Calculated properties

1. CsLi2P [R-3m, no. 166]: AM05 computed minimum direct band gap 0.664 eV
2. rhombohedral AlBiO3 [R3c, no. 161], shear strain of +2.25% between the [1-100] and [11-20] directions: HSE06 hybrid DFT computed minimum direct band gap 4.019 eV
3. B2C2Mg [Pnnm, no. 58], shear strain of +1.8% between the [010] and [001] directions: optB88-vdW computed minimum direct band gap 1.897 eV
4. ordered Sn0.5Si0.5O2 [Cmmm, no. 65], -3% (001) biaxial strain: DFT-LDA computed minimum direct band gap 2.512 eV